Computed values

formula, space group, case, method, result
ScInZn3O6, "R3m, no. 160", [11-20] axis strained uniaxially by +2%, DFT-PBEsol, mean electron mass 0.26 m_e
SnBi, I-4m2, +1.2% biaxial strain in the (100) plane, DFT-PBEsol, lattice constant c 3.275 Å; density 9.066 g/cm³; mean distance to the nearest neighbour 3.134 Å; shortest distance from Bi to its first shell of neighbours 3.134 Å; longest distance from Bi to its first shell of neighbours 3.275 Å; strain normal to the (100) plane -2.228 %